Calculations on LiLaYC3O9F (P3m1) with r2SCAN (remark: doubtful) yield a hole mass (harmonic mean over directions) of 1.849 m_e.
With PBEsol, we obtain for CsNa2ScCl6 (R3) a bulk modulus of 16 GPa.
Calculations on Nb2Ta2CN (No. 156) ((0001) in-plane biaxial strain of +1%) with r2SCAN+SOC yield a volume of 13.9 Å³/atom.
With r2SCAN, we obtain for GaTi2 (No. 63) a lowest optical phonon at the zone centre (negative if imaginary) of 90.42 cm⁻¹.